DFT results

We ran HSE06 ΔSCF on r2SCAN geometries on a complex of La incorporated on the Al sublattice and F incorporated on the O sublattice in sapphire (aluminum oxide) (charge +1, atom: Al with 5 O at 1.80 to 1.95 Å and 1 F at 2.00 Å, 2.0 Å from the defect) (remark: such values missed their lab check, which had only other elements) and found that its core-level Al 2p binding-energy shift (relative to the perfect crystal) is 0.74 eV.
We ran r2SCAN ΔSCF on HSE06 geometries on an Al atom (bonded to 4 O at 1.76 to 1.86 Å and 1 F at 1.91 Å; bonded to the added F; 0.2 Å into the amorphous InGaZnO4 from the interface) at an O vacancy with added F (charge +1; 0.7 Å into the amorphous Al2O3 from the interface) in a stack of amorphous Al2O3 on amorphous InGaZnO4 (remark: atoms' shifts narrowly missed their lab check; one small model of the interface; includes a wider rearrangement of the stack; the frozen core made Al's shifts 12% off in test molecules) and found that its core-level Al 2p binding-energy shift (relative to the same atom without the defect) is 0.60 eV.
When an Al atom (bonded to 1 F at 1.90 Å and 8 Ti at 2.65 to 3.16 Å; bonded to the added F; 4.1 Å into the electrode from the electrode's outer plane) at interstitial F (4.1 Å into the electrode from the electrode's outer plane) in a stack of monoclinic HfO2(001) between Ti3AlC(001) electrodes is calculated with LAK ΔSCF on r2SCAN geometries (remark: atoms' shifts narrowly missed their lab check; one small model of the interface; the stack's own moments are left out; the frozen core made Al's shifts 12% off in test molecules), the core-level Al 2p binding-energy shift (relative to the mean line inside the electrode without the defect) is 0.74 eV.